VMoP2 (space group P63/mmc) | PBEsol+DMFT | largest long-lived d-shell local moment in the paramagnetic state 0.258 Bohr magnetons | highest instantaneous on-site magnetic moment of the d electrons 1.869 Bohr magnetons | effective mass enhancement 1.243
LaCoSn6 (space group P4/mmm), at 1.5 GPa | PBEsol+DMFT | largest long-lived d-shell local moment in the paramagnetic state 0.283 Bohr magnetons | highest instantaneous on-site magnetic moment of the d electrons 1.362 Bohr magnetons | effective mass enhancement 1.153
CrNbN (space group No. 129) | PBEsol+DMFT | largest long-lived d-shell local moment in the paramagnetic state 0.113 Bohr magnetons | highest instantaneous on-site magnetic moment of the d electrons 1.917 Bohr magnetons | effective mass enhancement 1.223
GaZnTiZr (space group No. 119) | PBEsol+DMFT | largest long-lived d-shell local moment in the paramagnetic state 0.318 Bohr magnetons | highest instantaneous on-site magnetic moment of the d electrons 1.684 Bohr magnetons | effective mass enhancement 1.197